DFT results

With optB88-vdW//rev-vdW-DF2, we obtain for Si2H6* → 2 SiH3* on Cl-precovered Mo(110) (5.3 Cl/nm²) (1.12 nm² cell) (remark: the same calculation in rev-vdW-DF2 missed its lab check on clean surfaces' barriers; the layer rearranges into a higher form than its reference, and a lower one may exist) a reverse activation barrier from the separately adsorbed products of 0.94 eV and an apparent activation barrier, referenced to the gas-phase reactant of -1.95 eV. With r²SCAN+rVV10//rev-vdW-DF2, we obtain for the step HI* + Cl* → HCl* + I* on Ru(0001) with a preadsorbed Cl coverage of 7.9 nm⁻² (1.02 nm² cell) (remark: the same calculation in rev-vdW-DF2 missed its lab check on clean surfaces' barriers; the barrier may be too high, as the path starts above the reactants' lowest state) a reverse activation barrier from the separately adsorbed products of 1.31 eV.